Computed values

| crystal | symmetry | case | method | remark | result | measured |
|---|---|---|---|---|---|---|
| cubic MgHfIrGa | F4̄3m | - | SevenNet-l3i5 (machine-learned potential) | - | shear modulus (Hill average) 17.89 GPa; Young's modulus (Hill average) 51.32 GPa; elastic constant C11 138.5 GPa; elastic constant C12 125.7 GPa; elastic constant C44 34.50 GPa; Poisson's ratio (Hill average) 0.434 | - |
| orthorhombic CoPt₂Cu | Pmmm | - | HSE | - | energy of formation -0.4 eV per atom | - |
| hexagonal Hf₂NSe | P6₃/mmc | - | HSE | - | density of states within about 0.2 eV of the Fermi level 0.347 states/eV per atom | - |
| ZrNb3C4 | Pm-3m | - | HSE | - | volume 11 Å³ per atom | - |
| HfMoSi | Fmmm | - | PET-OMAD-S (machine-learned potential) | without LO-TO splitting | top optical phonon 410 cm⁻¹ | - |
| tetragonal MgAs₂ | I4₁22 | [110]–[001] shear strain: +1.8% | r²SCAN | - | energy relative to the unstrained cell 0.663 meV/atom; shear stress 0.486 GPa | - |
| tetragonal BiSeO | I4/mmm | - | BEEF-vdW | - | energy of formation -0.8 eV per atom | - |
| BaMgPtGe2 | I-4m2 | - | HSE | - | density of states within about 0.2 eV of the Fermi level 0.307 states/eV per atom; shear modulus (Hill average) 43.12 GPa; Young's modulus (Hill average) 107.1 GPa; elastic constant C11 124.2 GPa; elastic constant C12 36.49 GPa; elastic constant C13 47.75 GPa | - |
| tetragonal CrFe₂Pd₂ | I4/mmm | at 4.5 gigapascals | r²SCAN | doubtful | change in volume -2.932 % | - |
| Li2ZnGeS4 | I-42m | - | r²SCAN | - | density 2.953 g/cm³; mean distance to the nearest neighbour 2.286 Å; lattice constant a 5.273 Å; lattice constant c 11.33 Å; mean distance from the S site to its 4 nearest neighbours 2.343 Å | Li2ZnGeS4 (α, orthorhombic): density = 2.922 g/cm³ (X-ray density) |
| SrAl2Te4 | I422 | - | PET-OMAD-S (machine-learned potential) | - | shear modulus (Hill average) 17.13 GPa; Young's modulus (Hill average) 42.21 GPa; elastic constant C11 38.27 GPa; elastic constant C12 18.40 GPa; elastic constant C13 14.66 GPa; elastic constant C33 69.72 GPa | - |
| tetragonal Al₂Se₅ | I4/m | -0.5% (001) biaxial strain | HSE | - | calculated band gap 2.4 eV | - |